Computed values

We ran r²SCAN molecular dynamics on the recoil ejection of SiHCl from the surface of (100) face of Si0.5Ge0.5, 2×1 reconstructed and covered with one hydrogen per dimer atom, after gaining 3.3 HCl units per square nanometer (individual trajectory after a 5.953 eV surface-normal kick toward the vacuum on SiHCl as a whole, linked to the slab by 2 Si–Ge bonds, its Si located 3.49 Å below the uppermost atom, 1.22 nm² cell at 0 K) and found that its pull-back force on SiHCl at 244 fs is 0.04 eV/Å.